{"compound": "gaseous CrOBr", "system": "name: bromooxochromium", "method": "B2GP-PLYP-D3(BJ)//ωB97X-D3(BJ)", "remark": "not checked against measurements; spin-contaminated; a ground state's spin is unsure", "adiabatic ionization potential [eV]": 8.92}
{"compound": "gaseous WOCl4(SMe2)", "system": "name: tetrachloro(dimethyl sulfide)oxotungsten", "method": "B2GP-PLYP-D3(BJ)//ωB97X-D3(BJ)", "remark": "not checked against measurements; DFT may falsely share the charge between the ion's pieces", "IE_ad (cation made up of loosely associated fragments) [eV]": 8.86}